Simulation summary

| Crystal | Theory | Breaking Cu-N bond distance at the TS [angstrom] | Magnitude of the TS imaginary frequency with the slab atoms held fixed [1/cm] | Bader charge on the adsorbate in the transition state (net) [e] | ΔZPE‡ (forward) [eV] |
|---|---|---|---|---|---|
| the reaction Cu(CH3CH(CH3)NC(CH2)NCH(CH3)CH3)* → Cu* + CH3CH(CH3)NC(CH2)NCH(CH3)CH3* on Al/Cu-terminated η2-CuAl(001) (axes b < c < a) | rev-vdW-DF2 | 2.70 | 57 | -1.82 | -0.04 |